Calculated properties

formula, system, theory, remark, result
gas-phase reaction Al(dmap)(CH3)2 → Al(CH3N(CH3)CH2CH(CH2)O)(CH3) + CH4, dmap: 1-dimethylamino-2-propoxide, transition-state theory on r²SCAN-D4//PBE0-D3(BJ) with Lindemann falloff, the same calculation in ωB97M-V missed its lab check on main-group rates, log10 of the pressure-dependent rate constant in s⁻¹ at 300 °C and 100 Pa of N2 -11.8
pristine tungsten (110) substrate, "Cl atom (bonded to 3 W of the surface) of adsorbed atomic Cl, coverage 0.88 per nm²", RPBE ΔSCF on r²SCAN+rVV10 geometries, not checked against measurements, Cl 2p3/2 XPS chemical shift referenced to Cl bonded to H in the free HCl molecule after addition of the adsorbate-free surface's work function -3.07 eV
CCCHCHCC/Mo(321) adsorption system, -, RPBE//rev-vdW-DF2, the same calculation in rev-vdW-DF2 missed its lab check, formation energy ΔEf with respect to gaseous CH4 and H2 6.93 eV
gas-phase ion-pair formation e⁻ + GaMe2(iBu) → GaMe2⁻ + iBu⁺ (rearranged) + e⁻, -, r²SCAN-D4//ωB97X-D3(BJ), not checked against measurements, thermochemical threshold Eth(0 K) 8.42 eV
gas-phase electron-impact dissociative ionization NbCl5(OH2) + e⁻ → Cl⁺ + NbCl4(OH2) + 2e⁻, -, r²SCAN-D4//ωB97X-D3(BJ), not checked against measurements, thermochemical threshold Eth(0 K) 16.16 eV
"Al(CH3)2Cl + SiH3N(CH3)2 → Al(N(CH3)2)(CH3)2 + SiH3Cl (ligand exchange, gas phase)", -, ωB97X-D3(BJ), -, "reaction entropy ΔSr (298 K, 1 bar) -25.5 J/(mol K); ΔZPVE from reactants to products 0.1 kJ mol⁻¹"
gallium phosphide GaP, "N on the P site, neutral", HSE06 (partly with r²SCAN force constants) + T-matrix and Boltzmann transport, the same calculation in r2SCAN missed its lab check, "κL at 300 K with 1 × 10¹⁷ defects/cm³ 114 W/(m K); lattice thermal conductivity at 300 K for a defect concentration of 1 × 10¹⁸ cm⁻³ 113 W/(m K); kL (300 K, defect conc. 1e19 cm⁻³) 109 W/(m K); kph (300 K, defect conc. 1e20 cm⁻³) 84.7 W/(m K); lattice part of the thermal conductivity at 300 K with 1 × 10²¹ defects per cm³ 41.7 W/(m K)"
surface dissociation step CHNH* + * → HCN* + H* on Al/Rh-terminated RhAl(110), -, RPBE//rev-vdW-DF2, not checked against measurements, "reaction energy relative to isolated adsorbed species, without coadsorbate interactions 0.22 eV"